- amorphous In-Ga-Zn oxide (In:Ga:Zn = 4:1:1), O atom (bonded to 3 In and 1 Ga; 2.52 Å from the defect) at an O vacancy holding one H (charge -1; as H on metal; the missing O was bonded to 2 In and 2 Ga; nearest metals Ga at 1.8 Å, Ga at 2.2 Å, In at 2.3 Å, In at 2.3 Å and Ga at 3.4 Å): r2SCAN (remark: such values missed their lab check; a learned potential made the glass; the structure isn't a minimum in HSE06; it may ionize in a larger cell; metals trap two of the electrons, and in HSE06 such forms are almost never as stable as charge +1) oxygen-17 quadrupolar coupling C_Q 2.52 MHz, asymmetry ηQ of the quadrupole coupling tensor 0.43